Simulation summary

Task: estimate the r²SCAN result for Nb2Mo4O17 (P-1).
Answer: volume 14.0 Å³ per atom